First-principles data

crystal, space group, case, functional, minimum optical phonon frequency ω_min at the Γ point (imaginary modes negative) [cm^-1]
MoSeTe, #186, -, PET-OMat-S+D3(BJ) (machine-learned potential), 28.22
Zn2STe, R3m, -0.8% biaxial strain in the (0001) plane, PBEsol, 50.43
InGaAl₄N₆ (indium gallium aluminum nitride), #8, -, PET-MAD-S 1.6 (machine-learned potential), 110.9
ordered In₀.₅Ga₀.₅N, #156, at 6 GPa, PBEsol, 101.2